AlZn4Au3Ca2 [P-4m2, #115] by DFT-r2SCAN → G-modulus 18.0 GPa, Young's modulus 50.1 GPa, Poisson's coefficient ν 0.39, theoretical density 8.16 g cm⁻³, hydrostatic bulk modulus 73.6 GPa, universal anisotropy factor AU 1.2